compound	case	theory	remark	formation energy per atom [eV per atom]
SiGe5P6	two-dimensional (2D) nanosheet	DFT-PBEsol	doubtful: it includes the strain energy of another functional's geometry	0.02